DFT results

| Formula | Space group | Method | Result |
|---|---|---|---|
| Zr6RhBi | Pm-3 | r2SCAN meta-GGA | D(EF) with spin-orbit interaction 1.10 per eV per atom |
| Ca2PdAu3Zn4 | P-4m2 | r2SCAN meta-GGA | D(EF) with spin-orbit interaction 0.39 per eV per atom |
| Sc5HfAl4 | P4/mmm | r2SCAN meta-GGA | D(EF) with spin-orbit interaction 0.62 per eV per atom; atomization energy per atom with SOC 4.41 eV/atom |
| Nb7Ir6 | R-3m | r2SCAN meta-GGA | D(EF) with spin-orbit interaction 0.74 per eV per atom; atomization energy per atom with SOC 6.92 eV/atom |
| Ac4BCl5 | Immm | r2SCAN+rVV10 | D(EF) with spin-orbit interaction 0.41 per eV per atom |
| RhPt2 | Immm | r2SCAN meta-GGA | D(EF) with spin-orbit interaction 1.27 per eV per atom; atomization energy per atom with SOC 5.21 eV/atom |
| Ca2Ir2GeSi | P4mm | r2SCAN meta-GGA | D(EF) with spin-orbit interaction 0.52 per eV per atom |
| CaAgSn2 | Cmcm | r2SCAN meta-GGA | D(EF) with spin-orbit interaction 0.35 per eV per atom |
| YPdCuSn | F-43m | r2SCAN meta-GGA | D(EF) with spin-orbit interaction 0.32 per eV per atom |
| V3PtBe8 | P3m1 | r2SCAN meta-GGA | D(EF) with spin-orbit interaction 0.34 per eV per atom; atomization energy per atom with SOC 4.51 eV/atom |
| HfTiNi2Ge4 | P4mm | r2SCAN meta-GGA | D(EF) with spin-orbit interaction 0.58 per eV per atom |
| Ni2BiS | I-42d | r2SCAN meta-GGA | D(EF) with spin-orbit interaction 0.32 per eV per atom |